Calculated properties

AuCu₆Si [P6̄m2] was studied in r2SCAN, where its ρλ figure of merit along the worst transport axis equals 14.6 ×10⁻¹⁶ Ω m².
Within r2SCAN, CrB-type PtZr is found to have a ρλ figure of merit along the worst transport axis of 22.8 ×10⁻¹⁶ Ω m².
Al₃Ni₆Ti [P2₁/m] was studied in r2SCAN, where its ρλ figure of merit along the worst transport axis equals 28.1 ×10⁻¹⁶ Ω m².
Within r2SCAN, ZnPd₂ [Pnma] is found to have a ρλ figure of merit along the worst transport axis of 26.5 ×10⁻¹⁶ Ω m².
InRh2Te3 [P-3m1] was studied in r2SCAN, where its ρλ figure of merit along the worst transport axis equals 31.8 ×10⁻¹⁶ Ω m².
Within r2SCAN+rVV10, HfPu₂K₃Se₆ [C2/m] is found to have a ρλ figure of merit along the worst transport axis of 541 ×10⁻¹⁶ Ω m² and a transport spin polarisation of 100 %.
Within r2SCAN, CrVP₂ [Pmc2₁] is found to have a ρλ figure of merit along the worst transport axis of 284 ×10⁻¹⁶ Ω m².
Within r2SCAN, VNb₄Si₃ [I4/mcm] is found to have a ρλ figure of merit along the worst transport axis of 26.5 ×10⁻¹⁶ Ω m².
Within r2SCAN, Rh₅MoMg₄ [P4/mmm] is found to have a ρλ figure of merit along the worst transport axis of 20.3 ×10⁻¹⁶ Ω m².
NiTh [Pnma] was studied in r2SCAN, where its ρλ figure of merit along the worst transport axis equals 26.0 ×10⁻¹⁶ Ω m² and its transport spin polarisation equals -13 %.
Mg2Rh3As [R-3m] was studied in r2SCAN, where its ρλ figure of merit along the worst transport axis equals 23.2 ×10⁻¹⁶ Ω m².
InTm₂ [P6₃/mmc] was studied in r2SCAN, where its ρλ figure of merit along the worst transport axis equals 22.6 ×10⁻¹⁶ Ω m² and its transport spin polarisation equals 20 %.
Sn₄AuCr [P4/mcc] was studied in r2SCAN, where its ρλ figure of merit along the worst transport axis equals 26.9 ×10⁻¹⁶ Ω m².
CrTeSe [P2₁/m] was studied in r2SCAN+rVV10, where its ρλ figure of merit along the worst transport axis equals 35.4 ×10⁻¹⁶ Ω m² and its transport spin polarisation equals 11 %.
Within r2SCAN, AgCuPd₆ [P4/mmm] is found to have a ρλ figure of merit along the worst transport axis of 7.75 ×10⁻¹⁶ Ω m² and a transport spin polarisation of 9 %.
Within r2SCAN, In₂Pd₄YSr [P6̄m2] is found to have a ρλ figure of merit along the worst transport axis of 27.3 ×10⁻¹⁶ Ω m².
Within r2SCAN, NiLaCa [Cmcm] is found to have a ρλ figure of merit along the worst transport axis of 24.9 ×10⁻¹⁶ Ω m².
Within r2SCAN, InIr₄Y₂Si₃ [P4̄m2] is found to have a ρλ figure of merit along the worst transport axis of 19.0 ×10⁻¹⁶ Ω m².
Within r2SCAN, Np₂Sb [P6₃/mmc] is found to have a ρλ figure of merit along the worst transport axis of 29.5 ×10⁻¹⁶ Ω m².
MnCu4Al [Cmmm] was studied in r2SCAN, where its ρλ figure of merit along the worst transport axis equals 12.8 ×10⁻¹⁶ Ω m² and its transport spin polarisation equals 53 %.
In₄PtPd₃Sr₂ [P4̄m2] was studied in r2SCAN, where its ρλ figure of merit along the worst transport axis equals 33.4 ×10⁻¹⁶ Ω m².
Within r2SCAN, Ba2Sr2Ca [Immm] is found to have a ρλ figure of merit along the worst transport axis of 139 ×10⁻¹⁶ Ω m² and a transport spin polarisation of 34 %.
Within r2SCAN, SnCuPd₄ [C2/m] is found to have a ρλ figure of merit along the worst transport axis of 11.6 ×10⁻¹⁶ Ω m².
LaW2B6 [Immm] was studied in r2SCAN, where its ρλ figure of merit along the worst transport axis equals 15.7 ×10⁻¹⁶ Ω m².